Simulation summary

Q: What does r2SCAN+rVV10 give for the AlN(11−20) (wurtzite structure)/Ca(111) interface?
A: The interface spacing is 2.15 Å.

Task: estimate the r2SCAN+rVV10 result for the PbO(001) (litharge structure)/Au(111) interface.
Answer: interface spacing 2.87 Å